Computed values

| formula | system | theory | remark | segregation energy at the most favorable segregation site, referenced to the lowest-energy bulk Cu site (negative means segregation is favorable) [eV] |
|---|---|---|---|---|
| Ni at the Σ9 (111)/(-1-15)[1-10] asymmetric tilt grain boundary in fcc Cu | 1.0 solutes per nm² of boundary | DFT-r2SCAN | this method missed its lab check; a lower structure may exist; the solute's site lies off the boundary plane | 0.00 |